W3Al4Ge2 (C2, monoclinic)
functional: r2SCAN
calculated density: 9.90 g/cm^3
ΔE vs. competing phases: 36 meV per atom
atomisation energy per atom: 5.20 eV atom⁻¹
Fermi-level density of states: 0.27 per eV per atom

BaZnSi (P-6m2, hexagonal)
functional: PBEsol
formation energy per atom: -0.4 eV atom⁻¹

tripotassium hexafluoronickelate (R-3m, rhombohedral)
functional: r2SCAN+U
mean atomic volume: 17 Å³/atom

KSi2BS6 (P1, triclinic)
functional: r2SCAN
calculated density: 2.36 g/cm^3
ΔE vs. competing phases: 5 meV per atom
atomisation energy per atom: 4.27 eV atom⁻¹

CrVBr4 (C2/c, monoclinic)
functional: r2SCAN+U+rVV10
maximum altermagnetic spin splitting: 0.15 eV
mean altermagnetic spin-splitting energy ⟨ΔE⟩: 0.029 eV
energy of the lowest non-altermagnetic order relative to the lowest altermagnetic order: 4.2 meV per magnetic atom

NiMn(PO4)F (C2/c)
functional: PBE+U
mean atomic volume: 12 Å³/atom

IrTeI (C2/m)
functional: r2SCAN+D4
net magnetization: 0.0 Bohr magnetons per atom

LaSbS (P4/nmm, tetragonal)
functional: r2SCAN
net magnetization: 0.0 Bohr magnetons per atom

Li10Be2O7 (P-1, triclinic)
functional: PBE
ΔE vs. competing phases: 15 meV per atom

Ga2(BO3)F3 (P31c)
functional: r2SCAN
mean atomic volume: 9 Å³/atom

ScZr3S6 (C2/m)
functional: r2SCAN
average potential for lithium uptake down to 0.05 V: 0.65 V
lithium storage capacity with a lower cutoff voltage of 0.05 V: 629 mAh/g
ΔV/V (Li half-cell, discharged to 0.05 V): 78 %

CrMn (Pm-3m, cubic)
functional: PBE
maximum local magnetic moment: 0.60 μ_B
saturation magnetic polarisation J_s: 0.21 T
absolute value of the spin polarization at E_F: 21 %

LiTi2V2O6 (C2/m, monoclinic), element: Li
functional: r2SCAN
V_avg for Li intercalation: 1.08 V

LiCuBeS2 (C2/m, monoclinic)
functional: r2SCANh
net magnetization: 0.0 Bohr magnetons per atom

KCaAs (P63/mmc, hexagonal)
functional: r2SCAN+rVV10
calculated density: 3.21 g/cm^3
ΔE vs. competing phases: 77 meV per atom
atomisation energy per atom: 3.02 eV atom⁻¹

BaCaSn (Pnma)
functional: r2SCAN
formation energy per atom: -0.8 eV atom⁻¹